Computed values

HfO2 (Pbcn, SG 60) with erbium at 6.25% of cation sites, charge neutrality being kept by oxygen vacancies at 1.56% of oxygen sites, -2% biaxial strain relative to the polar phase's (001) plane, lowest-energy orientation for this phase, one Hf30Er2O63 SQS cell | r2SCAN+rVV10 | mean Bader net atomic charge on erbium 2.21 e | mean Bader net atomic charge on hafnium 2.73 e | mean Bader net atomic charge on oxygen -1.37 e